Computed values

Ge₅Hf₄Te₃ in C2/m by DFT-r2SCAN → crystal density 9.74 g/cc, signed distance to the hull of all other phases (positive above) 56 meV/atom, cohesive energy (E_coh) 4.94 eV per atom, DOS at the Fermi level 0.21 per eV per atom
Ba₂O₆SrTe in C2/m by DFT-r2SCAN → crystal density 6.12 g/cc, signed distance to the hull of all other phases (positive above) -45 meV/atom, cohesive energy (E_coh) 5.08 eV per atom
Ge₃Nb₂Ti₃ in P3 by DFT-r2SCAN → crystal density 6.96 g/cc, cohesive energy (E_coh) 5.46 eV per atom, DOS at the Fermi level 0.80 per eV per atom
yttrium thiophosphate (YPS₄) in P1̄ by r2SCAN+rVV10 → crystal density 2.91 g/cc, signed distance to the hull of all other phases (positive above) 15 meV/atom, cohesive energy (E_coh) 4.59 eV per atom
Cu₂O₃Sn in C2/m by DFT-r2SCAN → crystal density 6.30 g/cc, signed distance to the hull of all other phases (positive above) 120 meV/atom, cohesive energy (E_coh) 4.33 eV per atom
NaLaS2 in C2 by DFT-r2SCAN → crystal density 3.69 g/cc, signed distance to the hull of all other phases (positive above) -57 meV/atom, cohesive energy (E_coh) 4.86 eV per atom
chalcopyrite copper aluminum ditelluride by r2SCAN+D4 → crystal density 5.30 g/cc, signed distance to the hull of all other phases (positive above) -32 meV/atom [measured: density 5.5 g/cm³ (chalcopyrite)]
As₄MgSc₂Zr in I4/mmm by BEEF-vdW → crystal density 4.99 g/cc, DOS at the Fermi level 0.14 per eV per atom
lithium disulfide (LiS) in Fm3̄m by DFT-PBE → crystal density 2.06 g/cc, signed distance to the hull of all other phases (positive above) 491 meV/atom, cohesive energy (E_coh) 2.86 eV per atom, DOS at the Fermi level 0.94 per eV per atom
AlBePt₂ in Fm3̄m by DFT-r2SCAN → crystal density 13.58 g/cc, cohesive energy (E_coh) 5.52 eV per atom, DOS at the Fermi level 0.406 per eV per atom
K2TiTeO6 in Fm-3m by r2SCAN+rVV10 → crystal density 4.91 g/cc, signed distance to the hull of all other phases (positive above) -20 meV/atom, cohesive energy (E_coh) 4.81 eV per atom
LiScTe₄Zr in P3m1 by r2SCAN+D4 → crystal density 5.56 g/cc, DOS at the Fermi level 0.27 per eV per atom
Hf₃Ta in Fm3̄m by DFT-r2SCAN → crystal density 14.07 g/cc, signed distance to the hull of all other phases (positive above) 198 meV/atom, cohesive energy (E_coh) 6.60 eV per atom, DOS at the Fermi level 1.31 per eV per atom
Ba₂ClCuO₂ in R3̄m by DFT-r2SCAN → crystal density 4.48 g/cc, signed distance to the hull of all other phases (positive above) -39 meV/atom, cohesive energy (E_coh) 4.85 eV per atom
AgLiO₂ in Cmme by DFT-r2SCAN → crystal density 5.42 g/cc, signed distance to the hull of all other phases (positive above) 40 meV/atom, cohesive energy (E_coh) 3.39 eV per atom
silver sulfide (Ag₂S) in P2₁2₁2₁ by r2SCAN+rVV10 → crystal density 7.65 g/cc, signed distance to the hull of all other phases (positive above) -44 meV/atom, cohesive energy (E_coh) 3.24 eV per atom [measured: Ag2S (P21/c): cohesive energy 3.03 eV per atom (heats of formation); Ag2S (argentite/acanthite): density 7.3 g/cm³]
CsLiY2O4 in R-3m by DFT-r2SCAN → crystal density 5.19 g/cc, cohesive energy (E_coh) 5.69 eV per atom
NpGa2Si in P4/mmm by DFT-r2SCAN → crystal density 9.05 g/cc, signed distance to the hull of all other phases (positive above) 82 meV/atom, cohesive energy (E_coh) 4.06 eV per atom, DOS at the Fermi level 0.51 per eV per atom
PaTe in Pm3̄m by r2SCAN+rVV10 → crystal density 11.19 g/cc, signed distance to the hull of all other phases (positive above) 36 meV/atom, cohesive energy (E_coh) 5.48 eV per atom, DOS at the Fermi level 0.98 per eV per atom
HfIrSn in P-62m by DFT-r2SCAN → crystal density 14.28 g/cc, signed distance to the hull of all other phases (positive above) 43 meV/atom, cohesive energy (E_coh) 6.33 eV per atom, DOS at the Fermi level 0.17 per eV per atom
Ba₂LiNaO₈V₂ in P3̄m1 by DFT-r2SCAN → crystal density 4.21 g/cc, signed distance to the hull of all other phases (positive above) 103 meV/atom, cohesive energy (E_coh) 5.55 eV per atom
AcMgSi in P4/nmm by DFT-r2SCAN → crystal density 5.85 g/cc, cohesive energy (E_coh) 3.81 eV per atom, DOS at the Fermi level 0.283 per eV per atom
Au₂Sc in I4/mmm by r2SCAN+rVV10 → crystal density 13.46 g/cc, cohesive energy (E_coh) 4.82 eV per atom, DOS at the Fermi level 0.33 per eV per atom
Ba₃Se₃Te₂Y in P6₃/mcm by r2SCAN+rVV10 → crystal density 5.66 g/cc, cohesive energy (E_coh) 4.79 eV per atom, DOS at the Fermi level 0.057 per eV per atom
CsLi₂Pt₃ in P6/mmm by DFT-PBE → crystal density 10.56 g/cc, signed distance to the hull of all other phases (positive above) 138 meV/atom, cohesive energy (E_coh) 3.73 eV per atom, DOS at the Fermi level 0.23 per eV per atom
Ba₂Cl₂O₂ in C2/m by vdW-DF-cx → crystal density 4.30 g/cc, signed distance to the hull of all other phases (positive above) 117 meV/atom
Gd3Y2Pt2Pb in I-42m by DFT-r2SCAN → crystal density 9.68 g/cc, signed distance to the hull of all other phases (positive above) 13 meV/atom, cohesive energy (E_coh) 5.24 eV per atom, DOS at the Fermi level 0.82 per eV per atom
HfSe₂Tl in P3m1 by r2SCAN+rVV10 → crystal density 8.31 g/cc, signed distance to the hull of all other phases (positive above) 41 meV/atom, cohesive energy (E_coh) 4.73 eV per atom, DOS at the Fermi level 0.49 per eV per atom
Ba₂CaScSi₂ in P4̄m2 by DFT-PBE → crystal density 3.67 g/cc, cohesive energy (E_coh) 3.55 eV per atom, DOS at the Fermi level 0.88 per eV per atom
BaBrOTl in Pmmn by rev-vdW-DF2 → crystal density 6.40 g/cc, signed distance to the hull of all other phases (positive above) 165 meV/atom
ordered W₀.₅Mo₀.₅O₃ in R3 by r2SCAN+U → crystal density 5.82 g/cc, signed distance to the hull of all other phases (positive above) 19 meV/atom
KTlF4 in P4/mmm by DFT-r2SCAN → crystal density 5.87 g/cc, signed distance to the hull of all other phases (positive above) 38 meV/atom, cohesive energy (E_coh) 3.43 eV per atom [measured: KTlF4 (P31): density 5.65 g/cm³ (measured density)]